Calculations on holes in LiBF4 [P3121] with r2SCAN+SOC (remark: The holes are so heavy that they may hop rather than move in bands, which the calculation assumes) yield a 300 K Seebeck coefficient when doped to 1e+18 carriers per cubic centimeter of 880 uV/K, a 300 K Seebeck coefficient when doped to 1e+19 carriers per cubic centimeter of 682 uV/K, a 300 K Seebeck coefficient when doped to 1e+20 carriers per cubic centimeter of 484 uV/K and a 300 K Seebeck coefficient when doped to 1e+21 carriers per cubic centimeter of 286 uV/K. Calculations on mobile holes (h⁺) in ordered Ga0.875Al0.125As [F-43m] with r2SCAN+SOC yield a 300 K Seebeck coefficient when doped to 1e+18 carriers per cubic centimeter of 443 uV/K, a 300 K Seebeck coefficient when doped to 1e+19 carriers per cubic centimeter of 252 uV/K, a 300 K Seebeck coefficient when doped to 1e+20 carriers per cubic centimeter of 104 uV/K and a 300 K Seebeck coefficient when doped to 1e+21 carriers per cubic centimeter of 42 uV/K. With HSE06+SOC, we obtain for mobile holes (h⁺) in HgCd2Te3 [Cmc21] a 300 K Seebeck coefficient when doped to 1e+18 carriers per cubic centimeter of 420 uV/K, a 300 K Seebeck coefficient when doped to 1e+19 carriers per cubic centimeter of 241 uV/K, a 300 K Seebeck coefficient when doped to 1e+20 carriers per cubic centimeter of 103 uV/K and a 300 K Seebeck coefficient when doped to 1e+21 carriers per cubic centimeter of 26 uV/K. With r2SCAN+SOC, we obtain for free carriers (electrons) in BaSn [Cmcm] (remark: The undoped crystal's own electrons and holes change the coefficient by 10 μV/K or more up to 10²¹ per cm³ at 300 K, up to 10²¹ at 600 K and up to 10²¹ at 900 K, and the second set's often at heavier doping and lower temperature too. Those values hang on the overlap, and on giving electrons and holes the same relaxation time. r2SCAN can close a real gap. HSE06 gives these bands no gap) a 300 K Seebeck coefficient when doped to 1e+18 carriers per cubic centimeter of -5 uV/K, a 300 K Seebeck coefficient when doped to 1e+19 carriers per cubic centimeter of -5 uV/K, a 300 K Seebeck coefficient when doped to 1e+20 carriers per cubic centimeter of -6 uV/K and a 300 K Seebeck coefficient when doped to 1e+21 carriers per cubic centimeter of -17 uV/K. Calculations on electrons in ZrP2O7 [Pa-3] with r2SCAN+SOC yield a 300 K Seebeck coefficient when doped to 1e+18 carriers per cubic centimeter of -608 uV/K, a 300 K Seebeck coefficient when doped to 1e+19 carriers per cubic centimeter of -410 uV/K, a 300 K Seebeck coefficient when doped to 1e+20 carriers per cubic centimeter of -220 uV/K and a 300 K Seebeck coefficient when doped to 1e+21 carriers per cubic centimeter of -71 uV/K. Calculations on mobile holes (h⁺) in Bi2Cu2O2SeS [P4mm] with r2SCAN+SOC (remark: The undoped crystal's own electrons and holes change the coefficient by 10 μV/K or more up to 10¹⁸ per cm³ at 300 K, up to 10¹⁹ at 600 K and up to 10²⁰ at 900 K, and the second set's often at heavier doping and lower temperature too. Those values, of which some even have their sign reversed, hang on the gap, and on giving electrons and holes the same relaxation time. r2SCAN usually makes a gap too narrow. HSE06 gives these bands a gap of 0.82 eV) yield a 300 K Seebeck coefficient when doped to 1e+18 carriers per cubic centimeter of 614 uV/K, a 300 K Seebeck coefficient when doped to 1e+19 carriers per cubic centimeter of 429 uV/K, a 300 K Seebeck coefficient when doped to 1e+20 carriers per cubic centimeter of 248 uV/K and a 300 K Seebeck coefficient when doped to 1e+21 carriers per cubic centimeter of 113 uV/K. With HSE06+SOC, we obtain for free carriers (electrons) in Ba5Hf4S13 [I4/mmm] a 300 K Seebeck coefficient when doped to 1e+18 carriers per cubic centimeter of -415 uV/K, a 300 K Seebeck coefficient when doped to 1e+19 carriers per cubic centimeter of -218 uV/K and a 300 K Seebeck coefficient when doped to 1e+20 carriers per cubic centimeter of -56 uV/K. With HSE06+SOC, we obtain for free carriers (electrons) in BaSr3Bi2O [I4mm] a 300 K Seebeck coefficient when doped to 1e+18 carriers per cubic centimeter of -316 uV/K, a 300 K Seebeck coefficient when doped to 1e+19 carriers per cubic centimeter of -140 uV/K and a 300 K Seebeck coefficient when doped to 1e+20 carriers per cubic centimeter of -43 uV/K. With r2SCAN+SOC, we obtain for mobile holes (h⁺) in SrTe2F10 [C2/c] a 300 K Seebeck coefficient when doped to 1e+18 carriers per cubic centimeter of 716 uV/K, a 300 K Seebeck coefficient when doped to 1e+19 carriers per cubic centimeter of 518 uV/K, a 300 K Seebeck coefficient when doped to 1e+20 carriers per cubic centimeter of 323 uV/K and a 300 K Seebeck coefficient when doped to 1e+21 carriers per cubic centimeter of 150 uV/K. Calculations on free carriers (electrons) in calcite-type InBO3 with r2SCAN+SOC yield a 300 K Seebeck coefficient when doped to 1e+18 carriers per cubic centimeter of -393 uV/K, a 300 K Seebeck coefficient when doped to 1e+19 carriers per cubic centimeter of -203 uV/K and a 300 K Seebeck coefficient when doped to 1e+20 carriers per cubic centimeter of -63 uV/K. With HSE06+SOC, we obtain for electrons in Ba5Bi2O2 [P4/mmm] a 300 K Seebeck coefficient when doped to 1e+18 carriers per cubic centimeter of -297 uV/K, a 300 K Seebeck coefficient when doped to 1e+19 carriers per cubic centimeter of -140 uV/K and a 300 K Seebeck coefficient when doped to 1e+20 carriers per cubic centimeter of -42 uV/K. With r2SCAN+SOC, we obtain for holes in Ag4Hg3Sn2Se9 [P1] (remark: The undoped crystal's own electrons and holes change the coefficient by 10 μV/K or more up to 10¹⁸ per cm³ at 600 K and up to 10¹⁹ at 900 K, and the second set's often at heavier doping and lower temperature too. Those values, of which some even have their sign reversed, hang on the gap, and on giving electrons and holes the same relaxation time. r2SCAN usually makes a gap too narrow. HSE06 gives these bands a gap of 0.95 eV) a 300 K Seebeck coefficient when doped to 1e+18 carriers per cubic centimeter of 511 uV/K, a 300 K Seebeck coefficient when doped to 1e+19 carriers per cubic centimeter of 318 uV/K, a 300 K Seebeck coefficient when doped to 1e+20 carriers per cubic centimeter of 155 uV/K and a 300 K Seebeck coefficient when doped to 1e+21 carriers per cubic centimeter of 69 uV/K.